Simulation summary

According to PBE+D3(BJ), the (11$\bar{2}$0) BaPbH$_{6}$ surface (R$\bar{3}$m) (7.2 Å thick film) has a theoretical band gap of 0.64 eV.
At the PBE level, the (10$\bar{1}$0) R8 Ge surface (slab thickness 3.6 Å, H-passivated) shows an electron affinity of 3.24 eV.
At the PBE+D3(BJ) level, the (11$\bar{2}$0) Na$_{3}$LiS$_{4}$ surface (P$\bar{6}$m2) (8.6 Å thick film) (remark: doubtful: it includes the strain energy of another functional's geometry) shows a surface energy of 0.54 J/m2.
At the PET-OMAD-S (machine-learned potential) level, HgGa$_{2}$Te$_{4}$ (I$\bar{4}$2m) shows a bulk modulus of 34 GPa.
According to MACE-MPA-0 (machine-learned potential), the (11$\bar{2}$0) Al$_{3}$P$_{2}$As surface (P3m1) (5.9 Å thick film) has a surface energy of 0.76 J/m2.
According to MACE-MPA-0 (machine-learned potential), Si substituting for Al in MgInAlO4 (R3m) (1 in 4) has a substitution energy of 2.21 eV.
At the PET-OMat-S (machine-learned potential) level, Fe$_{2}$Co$_{3}$Ni$_{3}$ (Pmmm) shows a volume of 11.0 Å³/atom.
According to PBEsol, TaSiCSn (Pmm2) has a density of states within about 0.4 eV of the Fermi level of 0.481 states/eV per atom.